Computed values

[TASK] Y2TiPt3Al4 (P-4m2), neutral Y-on-Pt antisite (5-fold site), 30-atom cell: density of states within about 0.4 eV of the Fermi energy = 0.502 states/eV per atom
[DFT-PBEsol] CaAg4Sb (F-43m): theoretical bandgap energy = 0.00 eV
[TM] Sr2Mg5Si3 (P4mm), neutral H interstitial, 30-atom cell, from the pure elements (remark: doubtful: it includes the strain energy of another functional's geometry): formation energy E_f = -0.34 eV
[HSE06+D3(BJ)] Hf3TiS7Se (Cm, no. 8): theoretical largest Eg near the Fermi energy = 1.051 eV, theoretical highest occupied to lowest unoccupied eigenvalue gap = 1.051 eV
[DFT-PBEsol] Hf3Co7Ni2 (C2/m, no. 12), substitutional Ru on the Ni site (Ru_Ni), site fraction 1/6: density of states within about 0.4 eV of the Fermi energy = 1.297 states/eV per atom, spin polarization around the Fermi energy = -0.29 %
[PET-MAD-S 1.6 (machine-learned potential)] Rh3NiZn4 (P4/mmm, no. 123), substitutional Ir on the Rh site (Ir_Rh) (8-fold site), site fraction 1/12: substitution energy = 0.55 eV
[r2SCAN+D3(BJ)-ATM] TiMo2RuN4 (P-3m1, no. 164), (11-20) face, 7.1-Å-thick slab: surface energy σ = 2.51 J m-2
[DFT-PBEsol] La2Ni3RhGe4 (C222, no. 21), substitutional Bi on the Ge site (Bi_Ge) (site 1 of 3), site fraction 1/12: density of states within about 0.4 eV of the Fermi energy = 0.647 states/eV per atom
[optB88-vdW] Cd4HgO5 (C2/m, no. 12), substitutional Cl on the O site (Cl_O) (next to 6 Cd), site fraction 1/15: density of states within about 0.4 eV of the Fermi energy = 0.047 states/eV per atom
[DFT-r2SCAN] α-Sr2CrO4, (001) face, 18.8-Å-thick slab: work function Φ = 3.08 eV
[PET-OMat-S (machine-learned potential)] RhNi3Ag2 (P1): cell volume per atom = 13.7 Å^3/atom
[HSE12] ScAlN2, thin film exposing the (001) face, around 8 Å thick, {100} surface in the parent cubic setting, substitutional Ga on the outermost Sc sites: theoretical bandgap energy = 2.00 eV
[PET-OMat-S (machine-learned potential)] Ni7In3 (C2/m, no. 12): K0 = 145 GPa
[SevenNet-l3i5 (machine-learned potential)] FePtNi (P4mm), neutral Fe-on-Pt antisite (next to 5 Ni and 8 Pt), 24-atom cell, from the pure elements: formation energy E_f = 0.04 eV
[DFT-r2SCAN] AgAu7CuSn2 (Cm, no. 8) (remark: doubtful: the cell and its end members may not have kept one structure): ΔE_mix vs. C2/m Au8CuSn2 and C2/m Ag8CuSn2 = -15.29 meV/atom
[DFT-PBEsol] antifluorite Mg2C, (110) face, 15.3-Å-thick slab: electron affinity χ = 3.38 eV